Fm-3m NaBr(100) on F-43m GaSb(100), fit 2 was studied in r2SCAN+rVV10 with HSE06 band edges, where its valence band discontinuity ΔEv (positive if higher in NaBr) equals -3.43 eV and its conduction band discontinuity ΔEc (positive if higher in NaBr) equals 1.29 eV.
the monoclinic indium germanate (110)/rhombohedral MgPdF6(11-20) interface, lattice match 2 was studied in r2SCAN+rVV10 with HSE06 band edges, where its valence band discontinuity ΔEv (positive if higher in In2Ge2O7) equals 1.86 eV and its conduction band discontinuity ΔEc (positive if higher in In2Ge2O7) equals 1.50 eV.
Within r2SCAN+rVV10 with HSE06 band edges, Pa-3 MgTe2(110) on R3m BaTiO3(11-20), fit 2 is found to have a valence band discontinuity ΔEv (positive if higher in MgTe2) of 2.65 eV and a conduction band discontinuity ΔEc (positive if higher in MgTe2) of 0.725 eV.
Within r2SCAN+rVV10 with HSE06 band edges, P63/mmc K3As(10-10) on I-42d CuGaS2(101) is found to have a valence band discontinuity ΔEv (positive if higher in K3As) of 1.37 eV and a conduction band discontinuity ΔEc (positive if higher in K3As) of -0.0880 eV.
Within r2SCAN+rVV10 with HSE06 band edges, Fm-3m SrO(100) on P-4m2 AlInP2(112) [zincblende (110)], fit 2 is found to have a valence band discontinuity ΔEv (positive if higher in SrO) of -0.580 eV and a conduction band discontinuity ΔEc (positive if higher in SrO) of 2.01 eV.
Within r2SCAN+rVV10 with HSE06 band edges, the tetragonal barium titanate (110)/monoclinic AlWO4(20-1) interface is found to have a valence band discontinuity ΔEv (positive if higher in BaTiO3) of -0.414 eV and a conduction band discontinuity ΔEc (positive if higher in BaTiO3) of 0.540 eV.
Within r2SCAN+rVV10 with HSE06 band edges, the orthorhombic Ba2ZnAs2(110)/M-GdNbO4(22-1) interface, lattice match 2 (remark: 4f levels left out) is found to have a valence band discontinuity ΔEv (positive if higher in Ba2ZnAs2) of 4.32 eV and a conduction band discontinuity ΔEc (positive if higher in Ba2ZnAs2) of 0.251 eV.
the orthorhombic tin monosulfide (100)/hexagonal SrIn2P2(0001) interface, lattice match 2 was studied in r2SCAN+rVV10 with HSE06 band edges, where its valence band discontinuity ΔEv (positive if higher in SnS) equals -0.693 eV and its conduction band discontinuity ΔEc (positive if higher in SnS) equals -0.467 eV.